Calculated properties

At the GGA-PBE level, Ti2VIr (space group Fm-3m, no. 225) shows a maximum local magnetic moment of 1.40 Bohr magnetons, a saturation magnetic polarisation J_s of 0.33 T, a Fermi-level spin polarization magnitude of 62 % and an energy gain of the FM state over the most stable alternative spin configuration of 23 meV per magnetic atom. According to r²SCAN, Al4CO4 (space group Cmc21, no. 36) has an elastic shear modulus of 66 GPa and a Young's modulus E of 172 GPa.